{"compound": "SrAuSi3", "space_group": "I4mm", "system": "Pd substituting for Au, under +0.75% of biaxial strain in the (001) plane (on the ordered crystal's own axes), 1 in 9", "method": "r2SCAN", "energy of substitution [eV]": -0.80}
{"compound": "Cd4S3Te", "space_group": "#156", "system": "Sb_S (site 2 of 3), substituted fraction x = 1/12", "method": "r2SCAN+D3(BJ)", "remark": "doubtful: it includes the strain energy of another functional's geometry", "energy of substitution [eV]": 2.44}
{"compound": "Ga3Al2As5", "space_group": "#8", "system": "Cd_Ga (site 1 of 3), substituted fraction x = 1/9", "method": "LDA", "remark": "doubtful: it includes the strain energy of another functional's geometry", "energy of substitution [eV]": 1.07}
{"compound": "rocksalt CaSe", "system": "Bi_Ca, substituted fraction x = 1/16", "method": "SevenNet-l3i5 (machine-learned potential)", "energy of substitution [eV]": 3.74}